## orthorhombic Ga2GeO5 (Pnnm, orthorhombic)
GW (G0W0@r2SCAN) results
computed least direct gap: 5.36 eV
quasiparticle weight at valence top: 0.78
quasiparticle weight at conduction bottom: 0.85
computed band gap with spin-orbit coupling: 5.36 eV
computed least direct gap with spin-orbit coupling: 5.36 eV

## hexagonal Hf2In (P6_3/mmc, hexagonal)
r²SCAN results
mean Bader charge (Hf): 0.66 e
mean Bader charge (In): -1.32 e

## Ba2IrAuN (P4/mmm)
r2SCAN+rVV10 results
shear modulus: 34.3 GPa
Young's modulus: 89.2 GPa
Poisson ratio: 0.30
density: 9.14 g/cm³
hydrostatic bulk modulus: 66.6 GPa
universal anisotropy index: 3.3

## orthorhombic HfNiRhPd (Pmmm, orthorhombic)
r²SCAN results
plasma frequency: 4.14 eV
rms Fermi velocity: 4.02 ×10⁵ m/s
resistivity times mean free path: 13.7 ×10⁻¹⁶ Ω m²
lowest plasma frequency: 3.85 eV
highest plasma frequency: 4.35 eV
resistivity times mean free path along best axis: 12.1 ×10⁻¹⁶ Ω m²

## rhombohedral Mn2AlCr3Se8 (R-3m, rhombohedral)
r²SCAN results
bulk over shear modulus: 2.43
longitudinal sound speed: 4.77 km/s
transverse sound speed: 2.46 km/s
mean sound speed: 2.75 km/s
Debye temperature: 294 K
minimum lattice thermal conductivity: 0.69 W/(m K)

## monoclinic Hf6Co5Rh (C2/m, monoclinic)
r²SCAN results
states at the Fermi level: 0.47 per eV per atom

## cubic HfTiMn2 (Fm-3m, cubic)
r²SCAN results
interband ε2 (0.5 eV): 52
interband ε2 (0.75 eV): 25
interband ε2 (1 eV): 17
interband ε2 (1.25 eV): 11
interband ε2 (1.5 eV): 6.6
interband ε2 (2 eV): 7.7

## orthorhombic Sc6Ni18Ge11 (Immm, orthorhombic)
r²SCAN results
volume: 13 Å³/atom

## monoclinic Pd6AuAl2 (C2/m, monoclinic)
r²SCAN results
states at Fermi level with spin-orbit coupling: 0.34 per eV per atom

## tetragonal Hf4CuAg (P4/mmm, tetragonal)
r²SCAN results
permittivity at 633 nm (ε1): 2.7
permittivity at 633 nm (ε2): 19

## tetragonal IrZn3 (I4/mmm, tetragonal)
r²SCAN results
bulk modulus: 168 GPa

## orthorhombic ZrNbFe (Amm2, orthorhombic)
r²SCAN results
states at the Fermi level: 0.84 per eV per atom

## Sr2SnS4 (P21/c)
r2SCAN+rVV10 results
nearest neighbours (Sn–S): 2.36 Å
nearest neighbours (Sr–S): 2.90 Å

## cubic Cs2LiGdBr6 (Fm-3m, cubic)
r2SCAN+rVV10 results
mean Bader basin volume (Cs): 38.9 Å³
mean Bader basin volume (Li): 3.9 Å³
mean Bader basin volume (Gd): 16.6 Å³
mean Bader basin volume (Br): 39.1 Å³

## monoclinic Y6SnSi2Te3 (C2/m, monoclinic)
r2SCAN+rVV10 results
plasma frequency: 1.78 eV
rms Fermi velocity: 4.98 ×10⁵ m/s
resistivity times mean free path: 81.5 ×10⁻¹⁶ Ω m²
lowest plasma frequency: 1.64 eV
highest plasma frequency: 1.97 eV
resistivity times mean free path along best axis: 69.8 ×10⁻¹⁶ Ω m²

## tetragonal CuIrTaO6 (P4_2nm, tetragonal)
HSE results
computed least direct gap: 1.51 eV